| compound | system | functional | remark | molecular layer thickness, taken as the vertical distance from the uncoated surface's top atom to the layer's top atom, H not counted [Å] |
|---|---|---|---|---|
| clean β-Ga2O3(010) slab | ordered monolayer of the alcohol C18H38O (R-OH → RO* + H*, R = octadecyl, H* on a surface anion), 2.91 molecules per nm², 2 per cell | rev-vdW-DF2 | this kind of calculation missed its lab check | 13.7 |
| bare Ta(110) | ordered monolayer of the carboxylic acid C12H24O2 (R-COOH → RCOO* + ½ H2, R = undecyl), 5.21 molecules per nm², 2 per cell | rev-vdW-DF2 | this kind of calculation missed its lab check; a carboxylate has bent over, and binds through its carbon too | 14.7 |
| bare Rh(111) | ordered monolayer of the phosphonic acid C11H23O3P (R-PO(OH)2 → RPO3H* + ½ H2, R = undec-10-enyl), 3.22 molecules per nm², 1 per cell | rev-vdW-DF2 | this kind of calculation missed its lab check | 11.4 |
| clean rutile GeO2(110) | ordered monolayer of the sulfonic acid C18H38O3S (R-SO3H → RSO3* + H*, R = octadecyl, H* on a surface anion), 4.2 molecules per nm², 3 per cell | rev-vdW-DF2 | this kind of calculation missed its lab check; sensitive to the slab's thickness; not every molecule is bonded to the surface; protons moved, so the layer isn't quite the equation's product | 19.6 |
| clean rutile SnO2(110) | ordered monolayer of the sulfonic acid C4H10O3S (R-SO3H → RSO3* + H*, R = butyl, H* on a surface anion), 4.66 molecules per nm², 2 per cell | rev-vdW-DF2 | this kind of calculation missed its lab check; sensitive to the slab's thickness; not every molecule is bonded to the surface | 6.8 |
| adsorbate-free Mo(110) surface | ordered monolayer of the sulfonic acid C10H5F17O3S (R-SO3H → RSO3* + ½ H2, R = 1H,1H,2H,2H-perfluorodecyl), 3.58 molecules per nm², 1 per cell | rev-vdW-DF2 | this kind of calculation missed its lab check | 15.5 |
| adsorbate-free Ni(111) surface | ordered monolayer of the alcohol C10H5F17O (R-OH → RO* + ½ H2, R = 1H,1H,2H,2H-perfluorodecyl), 2.4 molecules per nm², 1 per cell | rev-vdW-DF2 | this kind of calculation missed its lab check | 10.6 |
| adsorbate-free Al(111) surface | ordered monolayer of the carboxylic acid C12H24O2 (R-COOH → RCOO* + ½ H2, R = undecyl), 3.63 molecules per nm², 1 per cell | rev-vdW-DF2 | this kind of calculation missed its lab check | 12.3 |
| bare Pt(111) | ordered monolayer of the alkyne C10H18 (R-C≡CH → RCC* + ½ H2, R = octyl), 5 molecules per nm², 1 per cell | rev-vdW-DF2 | this kind of calculation missed its lab check | 10.3 |
| clean tetragonal W2N(001) with the β-Mo2N structure | ordered monolayer of the amine C12H27N (R-NH2 → RNH2*, R = dodecyl), 3.64 molecules per nm², 2 per cell | rev-vdW-DF2 | this kind of calculation missed its lab check | 11.7 |
| Si(111), with one OH on each top Si atom | ordered monolayer of the silanetriol C4H12O3Si (O-H* + R-Si(OH)3 → O-Si(OH)2R* + H2O, R = butyl), 3.13 molecules per nm², 2 per cell | rev-vdW-DF2 | this kind of calculation missed its lab check; the silanes aren't cross-linked | 6.2 |
| adsorbate-free RuO2(110) | ordered monolayer of the sulfonic acid C6H6O3S (R-SO3H → RSO3* + H*, R = phenyl, H* on a surface anion), 3.4 molecules per nm², 2 per cell | rev-vdW-DF2 | this kind of calculation missed its lab check; r2SCAN+rVV10's magnetism here may be an artefact; without spin, though the layer may be magnetic | 5.4 |
| bare θ-TaN(0001), Ta termination | ordered monolayer of the carboxylic acid C19H38O2 (R-COOH → RCOO* + ½ H2, R = octadecyl), 5.38 molecules per nm², 2 per cell | rev-vdW-DF2 | this kind of calculation missed its lab check; a carboxylate has bent over, and binds through its carbon too | 22.5 |
| adsorbate-free Re(0001) surface | ordered monolayer of the thiol C18H38S (R-SH → RS* + ½ H2, R = octadecyl), 4.36 molecules per nm², 2 per cell | rev-vdW-DF2 | this kind of calculation missed its lab check | 19.4 |
| bare tetragonal SrTiO3(001), SrO-ended | ordered monolayer of the thiol C6H6S (R-SH → RS* + H*, R = phenyl, H* on a surface anion), 4.95 molecules per nm², 3 per cell | rev-vdW-DF2 | this kind of calculation missed its lab check; protons moved, so the layer isn't quite the equation's product | 6.5 |
| adsorbate-free Ir(111) surface | ordered monolayer of the phosphonic acid C6H7O3P (R-PO(OH)2 → RPO3* + H2, R = phenyl), 5.24 molecules per nm², 2 per cell | rev-vdW-DF2 | this kind of calculation missed its lab check | 7.1 |